Calculated properties

With r²SCAN, we obtain for a Zn atom (neighbours O at 2.03, 2.05, 2.06 and 2.09 Å; nearest metal In at 2.97 Å; 2.15 Å from the defect) at an O vacancy (charge +1; the missing O was bonded to 2 Ga and 1 Zn; nearest metals Ga at 1.6 Å, Zn at 2.2 Å, Ga at 2.7 Å, Zn at 2.9 Å and Ga at 3.4 Å) in a-InGaZnO (In:Ga:Zn = 2:1:2) (remark: not checked against measurements; a learned potential made the glass; the isotropic part lacks core polarization; this form is never the stable one in HSE06) a ⁶⁷Zn Fermi contact coupling constant of 38.4 MHz, a principal ⁶⁷Zn HFCC (smallest in magnitude) of 33.1 MHz, a ⁶⁷Zn hyperfine tensor eigenvalue of second-largest magnitude of 36.4 MHz and a largest-magnitude principal component of the zinc-67 hyperfine interaction of 45.7 MHz.
With LAK on r²SCAN geometries, we obtain for a Zn atom (neighbours O at 1.99, 2.00, 2.09, 2.11 and 2.11 Å; nearest metal Zn at 3.01 Å; 6.3 Å from the defect) at an O vacancy (charge +1; the missing O was bonded to 3 In and 1 Ga; nearest metals Ga at 2.2 Å, In at 2.3 Å, In at 2.4 Å, In at 2.8 Å and In at 3.0 Å) in reduced-density amorphous InGaZnO4 (ρ = 5.53 g cm⁻³) (remark: not checked against measurements; a learned potential made the glass; the isotropic part lacks core polarization; this form is never the stable one in HSE06) a ⁶⁷Zn Fermi contact coupling constant of 8.5 MHz, a principal ⁶⁷Zn HFCC (smallest in magnitude) of 5.9 MHz, a ⁶⁷Zn hyperfine tensor eigenvalue of second-largest magnitude of 8.2 MHz and a largest-magnitude principal component of the zinc-67 hyperfine interaction of 11.5 MHz.